Simulation summary

Within r2SCAN with HSE06 band edges, an As-on-Si substitution in coesite (silica) in C2/c (site 8f at 0.22 0.41 0.46) is found to have a zero-phonon line for hole capture in charge state 0 of 4.27 eV, a lattice reorganization energy λ (h⁺ capture, initial q = 0) of 2.50 eV, a mean phonon energy of the q → q + 1 hole-capture transition with q = 0 of 65 meV, a lower bound to the Huang-Rhys S factor for hole capture at a centre in charge state 0 of 38.7, a classical nonradiative hole-trapping barrier (defect charge 0 before capture) of 0.31 eV and a peak emission energy Eem for hole capture at charge 0 (if radiative) of 1.76 eV.

A vanadium-on-Ge substitution in Pb₃GeO₅ in P2₁ was studied in r2SCAN with HSE06 band edges (remark: further charges may be stable), where its (+1/0) thermodynamic transition level above the valence band edge equals 2.39 eV and its (+1/0) thermodynamic transition level below the conduction band edge equals 0.92 eV.